Simulation summary

CdMgTe<sub>2</sub> (space group Cm), Al substituting for Mg (AlMg), at (0, 0, 0) on Wyckoff site 2a, growth optimized to form this defect
functional: r²SCAN+rVV10 with HSE06 band edges
defect formation enthalpy with the Fermi energy at midgap: 0.02 eV

hexagonal La2O3 (space group P-3m1), Si on La's site next to interstitial O
functional: PBE0
remark: the host may rearrange around O_i(+2)
E<sub>b</sub> (positive if bound) for Si<sub>La</sub><sup>+</sup> + O<sub>i</sub><sup>2+</sup> → (Si<sub>La</sub>-O<sub>i</sub>)<sup>3+</sup>: -0.25 eV

O<sub>4</sub>VY (space group Cmcm), small electron polaron
functional: r2SCAN
trapping energy E<sub>trap</sub>: 0.65 eV
level position below the CBM: 1.73 eV
strain energy of the distorted lattice: 1.08 eV
barrier height for site-to-site hopping: 0.37 eV

corundum-type Mg<sub>4</sub>O<sub>9</sub>Ta<sub>2</sub> (space group P-3c1), Cl substituting for O (ClO), Wyckoff site 12g, x = 0.03, y = 0.35, z = 0.92
functional: r²SCAN with HSE06 band edges
(0/+) charge transition level above the VBM: 4.95 eV
(0/+) charge transition level below the CBM: 1.01 eV
(-/0) charge transition level above the VBM: 5.34 eV
(-/0) charge transition level below the CBM: 0.61 eV

zinc-blende TeZn, As<sub>i</sub> diffusion, q = -1
functional: r2SCAN
remark: this method missed its lab check
E<sub>mig</sub> for diffusion in three dimensions: 0.39 eV

CaO<sub>5</sub>Sr<sub>4</sub> (space group I4/m), Sr vacancy defect (VSr)
functional: r²SCAN with HSE06 band edges
N<sub>unpaired</sub> (q = -1): 1
N<sub>unpaired</sub> (q = -2): 0.00

MgGeP2 (space group I-42d), Mg on Ge's site
functional: r²SCAN with HSE06 band edges
remark: further charges may be stable
(2-/-) charge transition level above the VBM: 0.73 eV
(2-/-) charge transition level below the CBM: 1.38 eV

PbTiO3 (space group C2/c), N on O's site, site 8f at 0.1 0.44 0.92
functional: HSE06
(2+/3+) charge transition level above the VBM: 1.05 eV
(2+/3+) charge transition level below the CBM: 2.80 eV

F<sub>4</sub>Zr(010) surface (space group P2<sub>1</sub>/c), outermost layer 2 F, subsurface ZrF
functional: r2SCAN
E<sub>surf</sub>: 0.55 J/m²

CdInPSe (space group R3m), C substituting for P (CP)
functional: HSE06
(-/0) charge transition level above the VBM: 0.05 eV
(-/0) charge transition level below the CBM: 1.31 eV

HgS<sub>2</sub>Zn (space group Cm), H at an interstitial site (H<sub>i</sub>)
functional: r²SCAN with HSE06 band edges
(0/+) charge transition level above the VBM: 1.51 eV
(0/+) charge transition level below the CBM: 0.01 eV

GeO<sub>4</sub>Zr(110) surface (space group I4<sub>1</sub>/amd), outermost layer 2 O, subsurface ZrGe
functional: r2SCAN
occupied surface-state energy referenced to the valence band top: 0.29 eV
depth of empty surface states below the conduction band minimum: 0.37 eV
azimuthally averaged tensile surface stress: 2.9 N/m

In3AlSb4 (space group P-43m), O on Sb's site, in the growth that favours it most
functional: r²SCAN+rVV10 with HSE06 band edges
defect formation energy of the +1 charge state for E<sub>F</sub> at the valence band edge: 3.88 eV
defect formation energy of the 0 charge state for E<sub>F</sub> at the valence band edge: 4.31 eV
defect formation energy of the -1 charge state for E<sub>F</sub> at the valence band edge: 4.38 eV
defect formation energy of the -2 charge state for E<sub>F</sub> at the valence band edge: 5.58 eV
defect formation energy of the -3 charge state for E<sub>F</sub> at the valence band edge: 6.85 eV

LaPdGe2 (space group Cmcm), (131) surface, ending in Pd over Ge
functional: r2SCAN
azimuthally averaged tensile surface stress: 1.3 N/m

Li4Ca(BO3)2 (space group Pnnm), La on Ca's site, in the growth that favours it most
functional: r²SCAN with HSE06 band edges
remark: further charges may be stable
defect formation energy of the +1 charge state for E<sub>F</sub> at the valence band edge: -3.79 eV
defect formation energy of the 0 charge state for E<sub>F</sub> at the valence band edge: 1.96 eV
defect formation energy of the -1 charge state for E<sub>F</sub> at the valence band edge: 7.67 eV

Ni7PdSi8 (space group P-1), neutral Pd vacancy, Pd-rich
functional: r2SCAN
E<sub>form</sub>: 1.98 eV

molybdenite (MoS<sub>2</sub>) (space group P6<sub>3</sub>/mmc), F substituting for S paired with Se substituting for S (FS–SeS)
functional: r2SCAN
remark: F_S–Se_S(0) has its parts in two layers
(0/+) charge transition level above the VBM: 0.43 eV

Lu<sub>2</sub>O<sub>6</sub>W(013) surface (space group P2/c), outermost layer half a plane of O, subsurface O
functional: r2SCAN
calculated band gap energy at the crystal face: 2.99 eV

laitakarite (Bi4Se3) (space group R-3m), dilute W solute
functional: r²SCAN+rVV10
remark: it replaces Bi
heat of solution ΔH<sub>sol</sub> at the solubility limit: 2.28 eV
solute misfit volume: -11.4 Å³ per solute atom
magnetic moment of the solute atom: 1.7 μ_B

monoclinic HfO<sub>2</sub>, In substituting for Hf paired with In substituting for Hf (InHf–InHf)
functional: r2SCAN
metastable (-/0) charge transition level above the VBM: 0.62 eV
metastable (2-/-) charge transition level above the VBM: 0.27 eV

C<sub>3</sub>O<sub>9</sub>Y<sub>2</sub> (space group I2<sub>1</sub>3), Cl substituting for O (ClO), 12b lattice site, (x, y, z) = (0.48, 0, 0.25), growth limit where this defect forms most easily
functional: r²SCAN with HSE06 band edges
remark: further charges may be stable
defect formation enthalpy with the Fermi energy at midgap: 1.94 eV

LaSc<sub>0.25</sub>Rh<sub>0.75</sub>O<sub>3</sub> (space group Pnma), random mixed crystal
functional: HSE06
calculated band gap: 2.42 eV

La<sub>2</sub>O<sub>5</sub>Sc<sub>2</sub>(110) surface (space group Imma), outermost layer LaO, subsurface O
functional: r2SCAN
workfunction: 2.60 eV

Ag<sub>2</sub>MnO<sub>8</sub>SrV<sub>2</sub>(110) surface (space group C2/c), outermost layer O (out of AgVO<sub>2</sub>), subsurface O, AgO, V, AgVO (out of AgVO<sub>2</sub>) and O
functional: r²SCAN+U
on-site magnetic moment μ of the outermost Mn atoms: 4.07 μ_B